- Bi2 Hg3 K1 Rb2 (#166), with the lattice vectors of Rb2KAu3Bi2: SCAN density of states within about 0.2 eV of the Fermi level 0.701 states/eV per atom
- Zr3ZnP (Cmcm): r²SCAN (remark: doubtful: it relaxed to a cell whose proportions differ from the given one's by over 8%) density of states within about 0.2 eV of the Fermi level 0.795 states/eV per atom, shear modulus (Hill average) 45.24 GPa, Young's modulus (Hill average) 119.6 GPa, Poisson's ratio (Hill average) 0.322, longitudinal speed of sound in a polycrystal 5.317 km/s, transverse speed of sound in a polycrystal 2.725 km/s
- Pd2 Ta3 (#139): WC density of states within about 0.2 eV of the Fermi level 0.698 states/eV per atom
- TiAu2In (P4/mmm): WC density of states within about 0.2 eV of the Fermi level 0.573 states/eV per atom, mean Fermi velocity 5.455 10⁵ m/s, spin polarisation near the Fermi level 9.36 %, largest spin moment on one atom 0.516 μB
- BaCdPt (P4/nmm): HSE06 (remark: doubtful) density of states within about 0.2 eV of the Fermi level 0.213 states/eV per atom
- As3 Mo1 Nb1 (#12), (100) in-plane biaxial strain of -0.8%: PBEsol density of states within about 0.2 eV of the Fermi level 0.484 states/eV per atom, energy relative to the unstrained cell 1.866 meV/atom, mean in-plane stress, positive in tension -2.092 GPa
- Mo1 S1 Te1 (#156), with the lattice vectors of TiSTe: BEEF-vdW (remark: doubtful) density of states within about 0.2 eV of the Fermi level 0.431 states/eV per atom
- HfTi2Mo2N5 (R3m): r²SCAN+SOC density of states within about 0.2 eV of the Fermi level 0.506 states/eV per atom